DFT results

formula & space group & system & method & result \\
\hline
Cu & Fm$\bar{3}$m, cubic & pair of substitutional Mo and Cl atoms on the Cu sublattice, 108-site supercell, 3.96 Å apart, on lattice sites 3.57 Å apart, sharing no host neighbours & r2SCAN & relaxation volume change ΔV$_{rel}$ on pairing 0.8 Å^3; maximum displacement d$_{max}$ of the host atoms 0.12 Å; QTAIM atomic charge q(Mo) 0.52 e; shortest Mo-Cu interatomic distance 2.56 Å; off-centre shift of molybdenum relative to its lattice site 0.03 Å; QTAIM atomic charge q(Cl) -0.60 e \\
Al & Fm$\bar{3}$m, cubic & Ru_Al–F_Al pair (with F off-center), 108-site supercell, 3.37 Å apart, on lattice sites 3.99 Å apart, sharing 2 host neighbours, F beside 3 Al & r2SCAN & relaxation volume change ΔV$_{rel}$ on pairing 0.8 Å^3; maximum displacement d$_{max}$ of the host atoms 0.18 Å; QTAIM atomic charge q(Ru) -3.15 e; shortest Ru-Al interatomic distance 2.72 Å; off-centre shift of ruthenium relative to its lattice site 0.03 Å; QTAIM atomic charge q(F) -1.04 e \\